Simulation summary

Within r2SCAN, the LaTiNi<sub>2</sub>Ge<sub>2</sub>(11-20) surface (P-3m1) (6.1 Å thick) is found to have a mean distance to the nearest neighbour of 2.497 Å, a distance between the film's outermost nuclei of 4.243 Å and a shortest distance between two atoms of 2.366 Å.

A (101)-oriented film of CaY<sub>4</sub>Pt<sub>5</sub> (≈10-Å-thick layer, film plane {510} in the underlying cubic frame, outermost Pt exchanged for Au) was studied in PBEsol, where its mean distance to the nearest neighbour equals 2.849 Å, its height between the outermost atoms equals 9.545 Å and its distance from a replaced site to the nearest atom of the rest of the film equals 2.910 Å.